CuSbPCl in P3m1 by SevenNet-0+D3(BJ) (machine-learned potential) (remark: doubtful: it relaxed to a cell whose proportions differ from the given one's by over 8%) => formation enthalpy -0.24 eV per atom
HfZrSn3S5Se5 in P3m1, trigonal by PET-OMat-S+D3(BJ) (machine-learned potential) => volume 23.8 A^3/atom
RuCoAl2 in I4/mmm, tetragonal, platinum dopant on a ruthenium site, 25% Pt substitution by GGA-PBE (remark: doubtful) => density of states within about 0.4 eV of the Fermi energy 0.321 states/eV per atom
Ta3VO10 in Pm, N substituting for O (site 10 of 10), 5% N by r²SCAN (remark: doubtful) => calculated largest energy gap near the Fermi level 0.644 eV
wurtzite HgTe in P63mc, (10-10) surface, 12.0 Å film by HSE => calculated electronic band gap 0.99 eV; vs observed: bulk HgTe (zincblende, F-43m): band gap = 0.0 eV (298 K, zero-gap, direct)
ordered Rb0.5K0.5Al0.5Ga0.5H4 in P2/m, monoclinic by GGA-PBEsol => calculated electronic band gap 0.74 eV
ReAg2Cl6 in R-3, rhombohedral, neutral antisite silver on the rhenium sublattice, 36-atom simulation cell by GGA-PBEsol (remark: not the ground state) => calculated electronic gap between occupied and empty levels 0.000 eV
WRu in R-3m, (11-20) surface, 6.9 Å film by GGA-PBEsol => average nearest-neighbor distance 2.603 Å, separation of the film's two opposite outermost atomic planes 5.209 Å, minimum nearest-neighbour distance 2.558 Å
Nb2VCN2 in I4/mmm, tetragonal, neutral vacancy on the niobium sublattice, 30-atom supercell, elemental reference states by LAK (remark: doubtful: it includes the strain energy of another functional's geometry) => E_f 0.65 eV
ordered InSe0.5S0.5 in Cm, monoclinic, neutral antisite sulfur on the selenium sublattice (site 2 of 3), 36-atom supercell, elemental reference states by PBE+D3(BJ) => E_f -0.23 eV
HfPdAl in F-43m, cubic, (110) surface plane, 8.7 Å slab by AM05 => density of states within about 0.2 eV of the Fermi energy 0.990 states/eV per atom
rutile-type IrO2, neutral vacancy on the oxygen sublattice, supercell of 24 atoms, under oxygen-rich conditions by r²SCAN => E_f 3.73 eV
ordered In0.5Ga0.5S in R3m, rhombohedral, free-standing 2D crystal, 4 ML by HSE06@PBE (remark: doubtful) => ionization potential 6.73 eV
hexagonal CdSe, (10-10) surface plane, 14.9 Å slab by GGA-PBEsol => γ_surf 0.30 J m⁻²
Li4AgCl5 in R-3m, rhombohedral, mercury dopant on a lithium site (site 2 of 2), substituted fraction x = 1/12 by PBE+D3 (remark: doubtful) => net spin magnetisation per cell 0.123 μB, highest spin moment of any atom 0.042 μB
SrIn2P2 in P63/mmc, hexagonal, (11-20) surface plane, 4.1 Å slab by GGA-PBE => ionization potential 3.69 eV
ordered Hf0.5Zr0.5Si in P21/c, monoclinic, (010) surface plane, 13.8 Å slab by GGA-PBE => WF 2.72 eV
BN in P-6m2, hexagonal, free-standing 2D crystal, 2 ML by rev-vdW-DF2 => hole conductivity effective mass (directional harmonic mean) 1.305 m₀
Ni6Al5In4 in R3, rhombohedral by PET-OMat-S (machine-learned potential) => GH 65.01 GPa, E_VRH 163.5 GPa, highest Gamma-point phonon wavenumber of the calculated cell 338.1 cm^-1, energy of mixing ΔE_mix (reference states: Ni2In3 and Ni2Al3, both in space group P-3m1) 47.16 meV/atom, Poisson's ratio νH in the Hill approximation 0.258, speed of sound (longitudinal, polycrystalline) 5.465 km s⁻¹
TiNbCo2 in P4/mmm, tetragonal by GGA-PBEsol => magnetic moment 0.60 μB per atom
Rh2SiGe in Pmc21 by GGA-PBEsol => formation enthalpy -0.72 eV per atom
NiAs-type PdSb by LDA => cell parameter a 4.064 Å, lattice constant c 5.533 Å; vs observed: a = 4.07, c = 5.58 Å (NiAs type)
B1 AlN, (001) surface plane, 6.1 Å slab by r²SCAN => calculated electronic band gap 3.75 eV; vs observed: bulk AlN (2H, P63mc): band gap = 6.2 eV (direct)
K2AlInTe4 in I-42m by r²SCAN (remark: doubtful: it includes the strain energy of another functional's geometry) => formation enthalpy -0.92 eV per atom